crystal, system, theory, remark, "Zr 3d5/2 core ionization energy (relative to the vacuum level of the surface with no adsorbate, calibrated using one experimental peak) [eV]"
hydroxylated m-ZrO2(-111) at a bridging OH coverage of 4.5 nm⁻², "surface Zr atom (bonded to 6 O, and to O of the adsorbate; 1.3 Å below the adsorbate-free surface's top heavy atom) beside reacted H2O2 (split into HO2 (on Zr) and H (on O)), coverage = 0.75/nm2", HSE06 ΔSCF on r2SCAN+rVV10 geometries, "its lab check passed, but had no case like this; its calibration, in a metal, may not carry over; other products may be lower; less sure for a transition metal in a compound", 186.62